Task: estimate the r2SCAN+rVV10 result for perovskite BaZrS3 in Pnma.
Answer: electron effective mass 0.40 electron masses